| Crystal | System | Theory | Remark | log10 of the relative uptake rate on W(110) versus SiO2 at 150 °C | log10 of the relative uptake rate on W(110) versus SiO2 at 250 °C |
|---|---|---|---|---|---|
| clean W(110) vs. amorphous SiO2 with 4.1 OH/nm² | initial uptake of isopropoxodimethylaluminium after the inhibitor bis(dimethylamino)dimethylsilane (100 Pa; a layer with a one-molecule gap in each cell wherever it stays), 10 Pa precursor partial pressure | transition-state theory on rev-vdW-DF2//r2SCAN+rVV10 (no better than guessing on published processes) | this method missed its lab check on sticking probabilities; first steps on ideal surfaces, not a film's selectivity; one patch of a glass that a learned potential made; the reference surface relaxed to a lower form; the slab has a lower form; this approach missed its lab check on selectivity; uptake on SiO2 may be too high; uptake on W(110) may be too high | 0.5 | 0.9 |